Computed values

Within ωB97M-V/SMD//B3LYP-D4 with no outer waters, [Ru(H2PO4)2(OH)(H2O)3] in aqueous solution (octahedral, doublet, ligand bound by 2 phosphoryl O, protonated at phosphoryl O ×4; ligand, in any protonation state: phosphate) is found to have a lowest Wiberg bond order from Ru to the ligand's phosphoryl O of 0.30, a maximum Ru–O_phosphoryl Wiberg bond order to the ligand of 0.41, a bond order between ruthenium and coordinated OH⁻ from Wiberg analysis of 0.75, a lowest Wiberg index between ruthenium and an aqua ligand of 0.32 and a maximum ruthenium–water bond order (Wiberg) of 0.35.